crystal	functional	remark	standard deviation over void-adjacent sites of the lowest single-step barrier for H2 dissociation into a metal-bound H and a hydroxyl in charge state 0 [eV]	standard deviation across sites next to voids of the minimum single-jump diffusion barrier of H2 (q = 0) [eV]
an interstitial H2 molecule in amorphous In-Zn oxide (In:Zn = 1:1)	HSE06 (relaxed in HSE06)	a learned potential made the glass; not checked against measurements	0.17	0.33